DFT (PBEsol) run on Al6CuCo5 (Cmmm), Mn substitutional on Co (Mn_Co) (site 3 of 3), doped with 5% manganese finished: lattice parameter a = 4.030 angstrom, unit cell dimension b = 12.11 angstrom, cell length c = 5.674 angstrom, average bond length at the dopant site (8 nearest neighbors) = 2.471 angstrom, relative change in volume per atom = 0.149 %
r2SCAN meta-GGA run on MgSr2BaSi2O8 (P-3m1) finished: lattice parameter a = 5.495 angstrom, cell length c = 7.020 angstrom
DFT (PBEsol) run on LaNiRuAl2 (P4/nmm) finished: lattice parameter a = 4.366 angstrom, cell length c = 9.400 angstrom, density = 6.535 g cm⁻³, mean nearest-neighbour (NN) spacing = 2.569 angstrom, mean bond length at the Ru site for 4-fold coordination = 2.485 angstrom
r2SCAN+D3(BJ) run on rhombohedral Bi2Se3 (R-3m), Cl substituting for Se (6-fold site), 1 in 21 finished: lattice parameter a = 4.182 angstrom, cell length c = 28.96 angstrom, average bond length at the dopant site (6 nearest neighbors) = 3.158 angstrom, relative change in volume per atom = 0.747 %
DFT (PBEsol) run on C15 TiCo2 (Fd-3m), Au substituting for Co, 1 in 16 finished: lattice parameter a = 6.623 angstrom, average bond length at the dopant site (6 nearest neighbors) = 2.452 angstrom, relative change in volume per atom = 3.235 %
r2SCAN meta-GGA run on CaIrO3 (P6322) finished: lattice parameter a = 5.492 angstrom, cell length c = 5.168 angstrom
r2SCAN meta-GGA run on Pd3BaGe (Imma) finished: lattice parameter a = 5.770 angstrom, unit cell dimension b = 9.382 angstrom, cell length c = 8.050 angstrom
r2SCAN meta-GGA run on La2Ni3Ge (P-6m2) finished: lattice parameter a = 4.116 angstrom, cell length c = 8.217 angstrom, density = 7.253 g cm⁻³, mean nearest-neighbour (NN) spacing = 2.620 angstrom, shortest interatomic distance = 2.376 angstrom
r2SCAN meta-GGA run on Nb2MoCN2 (P3m1) finished: lattice parameter a = 2.941 angstrom, cell length c = 8.594 angstrom
r2SCAN meta-GGA run on CV2 (P-3m1), Mg substitutional on vanadium (Mg_V), 1 in every 18 substituted finished: lattice parameter a = 2.891 angstrom, cell length c = 4.527 angstrom, average bond length at the dopant site (3 nearest neighbors) = 2.182 angstrom, relative change in volume per atom = 1.580 %
r2SCAN meta-GGA run on Al2LaSrO6 (P4/mmm) finished: lattice parameter a = 3.795 angstrom, cell length c = 7.580 angstrom, density = 5.726 g cm⁻³, mean nearest-neighbour (NN) spacing = 2.045 angstrom, mean bond length at the Sr site for 12-fold coordination = 2.710 angstrom
r2SCAN meta-GGA run on V2Ti2HfN5 (I4/mmm), Zr substitutional on Hf (Zr_Hf), 1 in every 5 substituted (remark: doubtful: the cells may differ in a second way, such as a distortion that only some of them made, so their differences needn't come from the stated change) finished: lattice parameter a = 3.022 angstrom, cell length c = 21.35 angstrom, average bond length at the dopant site (6 nearest neighbors) = 2.180 angstrom, relative change in volume per atom = 0.554 %
r2SCAN+rVV10 run on HgO (P3221), Fe substituting for Hg, 1 in 12 finished: lattice parameter a = 3.499 angstrom, cell length c = 8.607 angstrom, average bond length at the dopant site (2 nearest neighbors) = 1.871 angstrom, relative change in volume per atom = -3.536 %
r2SCAN meta-GGA run on A15 SnMo3, Pt substitutional on Mo (Pt_Mo), 1 in every 24 substituted finished: lattice parameter a = 5.098 angstrom, average bond length at the dopant site (14 nearest neighbors) = 2.981 angstrom, relative change in volume per atom = 0.251 %
HSE06+D3 run on SnHfSe4 (P21/m) finished: lattice parameter a = 9.103 angstrom, unit cell dimension b = 3.769 angstrom, cell length c = 9.208 angstrom, density = 6.448 g cm⁻³, mean nearest-neighbour (NN) spacing = 2.657 angstrom, conventional-cell β = 91.74 °
r2SCAN meta-GGA run on InAgSbS4 (Imma) finished: lattice parameter a = 7.617 angstrom, unit cell dimension b = 7.694 angstrom, cell length c = 11.08 angstrom
r2SCAN meta-GGA run on GaIr2CaSi (P4/nmm) finished: lattice parameter a = 4.125 angstrom, cell length c = 10.13 angstrom, density = 10.07 g cm⁻³, mean nearest-neighbour (NN) spacing = 2.554 angstrom, shortest interatomic distance = 2.362 angstrom
HSE06 hybrid DFT run on ordered BeS0.5Se0.5 (P-4m2), P substitutional on S (P_S), 1 in every 16 substituted finished: lattice parameter a = 3.548 angstrom, cell length c = 4.979 angstrom, average bond length at the dopant site (4 nearest neighbors) = 2.179 angstrom, relative change in volume per atom = 0.275 %
r2SCAN meta-GGA run on FeMnMg6O8 (P4/mmm) (remark: doubtful: the run may have ended in a false, metastable or unconverged electronic or spin state) finished: lattice parameter a = 4.235 angstrom, cell length c = 8.578 angstrom
DFT (PBEsol) run on BiLaO4, (001)-oriented film, roughly 10 angstroms thick, using the ordered phase's crystallographic axes finished: lattice parameter a = 7.396 angstrom, unit cell dimension b = 11.49 angstrom, mean nearest-neighbour (NN) spacing = 2.135 angstrom, thickness excluding van der Waals radii = 9.467 angstrom
HSE06+D3 run on RhTeBr (P21/m) finished: lattice parameter a = 3.757 angstrom, unit cell dimension b = 5.236 angstrom, cell length c = 7.429 angstrom, density = 7.094 g cm⁻³, mean nearest-neighbour (NN) spacing = 2.549 angstrom, conventional-cell β = 96.11 °
r2SCAN meta-GGA run on PdGaO2 (P63/mmc), Si substituting for Ga, 12.5% Si finished: lattice parameter a = 2.916 angstrom, cell length c = 12.16 angstrom, average bond length at the dopant site (6 nearest neighbors) = 1.819 angstrom, relative change in volume per atom = -1.350 %
r2SCAN meta-GGA run on In4AlAs3Sb2 (Cm) finished: lattice parameter a = 7.573 angstrom, unit cell dimension b = 4.400 angstrom, cell length c = 18.13 angstrom, density = 5.296 g cm⁻³, mean nearest-neighbour (NN) spacing = 2.641 angstrom, mean bond length at the In site for 4-fold coordination = 2.722 angstrom
r2SCAN meta-GGA run on TiRh4Zn2Al (P4/mmm) finished: lattice parameter a = 4.233 angstrom, cell length c = 6.030 angstrom